Computed values

Q: What does r²SCAN with HSE06 band edges + a polaron self-interaction correction give for Gd on the Zr site (Gd_{Zr}) in O2Zr in Pca2_1 (remark: a charge may not be stable; this method missed its lab check on levels)?
A: The zero phonon line (electron capture at charge 0) is 4.77 eV, the relaxation energy (electron capture at charge 0) is 1.08 eV, the mean phonon energy (electron capture at charge 0) is 55 meV, the lower bound on the Huang Rhys factor (electron capture at charge 0) is 19.6, the classical barrier to nonradiative capture (electron capture at charge 0) is 3.16 eV and the emission width at 300 K (electron capture at charge 0) is 0.65 eV.